DFT results

When Sc₂ZrGaC [P4/mmm] is calculated with WC, the volume is 17.4 Å³ per atom.